{"compound": "Zn on Si's site near the interface of amorphous SiO2 on amorphous InGaZnO4", "system": "5.3 Å into the amorphous SiO2 from interface 1, at a site bonded to 4 O", "method": "TASK", "remark": "one site in one model; a metastable level in HSE06; involves a charge at which the stack's own anions bond to each other; the same calculation in HSE06 missed its lab check", "(0/-1) charge transition level above the a-InGaZnO4 VBM [eV]": 0.96}